Calculated properties

Compound  Symmetry  Case  Theory  Remark  Result  measured
IrNiSe4  C2/m  Te substituting for Se (next to 2 Ir and 1 Ni), 1 in 24  r²SCAN+D3(BJ)  -  lattice constant a 11.87 Å; lattice constant b 3.638 Å; lattice constant c 6.287 Å; mean distance from the doped site to its 3 nearest neighbours 2.570 Å; change in volume per atom 1.260 %  -
LaNiGe  P63/mmc, #194  -  r2SCAN  -  lattice constant a 4.133 Å; lattice constant c 8.620 Å; density 7.038 g/cm³; mean distance to the nearest neighbour 2.662 Å; shortest distance between two atoms 2.386 Å  -
chalcopyrite CuAlTe2  -  -  r2SCAN  -  lattice constant a 6.045 Å; lattice constant c 12.00 Å  a = 5.967, c = 11.8 Å (chalcopyrite)
Y5Sc3  P4mm, #99  -  r2SCAN  -  lattice constant a 4.982 Å; lattice constant c 9.665 Å  -
Ca2Ir2O7  I41/amd  N substituting for O (next to 2 Ir), 1 in 28  r2SCAN  -  lattice constant a 7.208 Å; lattice constant c 10.19 Å; mean distance from the doped site to its 2 nearest neighbours 1.770 Å; change in volume per atom 0.234 %  -
FeAl2  Fddd  -  r2SCAN  -  lattice constant a 4.592 Å; lattice constant b 7.691 Å; lattice constant c 8.518 Å  -
RuIr2NiAl4  P4mm, #99  -  r2SCAN  -  lattice constant a 2.982 Å; lattice constant c 11.66 Å; density 10.44 g/cm³; mean distance to the nearest neighbour 2.539 Å; shortest distance between two atoms 2.494 Å  -
PbSnSSe  R-3m, #166  germanium incorporated on the tin sublattice (Ge_Sn), 1 in every 8 substituted  r2SCAN  doubtful: the cells may differ in a second way, such as a distortion that only some of them made, so their differences needn't come from the stated change  lattice constant a 4.271 Å; lattice constant c 41.23 Å; change in volume per atom 0.620 %  -
La2YCu3O6  C2/m, #12  -  PBEsol  -  lattice constant a 15.58 Å; lattice constant b 3.711 Å; lattice constant c 7.055 Å; density 5.383 g/cm³; mean distance to the nearest neighbour 1.936 Å; β of the conventional cell 98.86 °  -
CuHg2BSe4  I-4, #82  cadmium incorporated on the copper sublattice (Cd_Cu), 1 in every 5 substituted  r2SCAN  -  lattice constant a 5.885 Å; lattice constant c 10.61 Å; mean distance from the doped site to its 4 nearest neighbours 2.630 Å; change in volume per atom 2.396 %  -
La2Co3PtAs4  P-4m2, #115  -  r2SCAN  -  lattice constant a 4.263 Å; lattice constant c 9.575 Å  -
Zr4ZnPd17Ag2  I4mm, #107  -  r2SCAN  -  lattice constant a 5.695 Å; lattice constant c 23.46 Å  -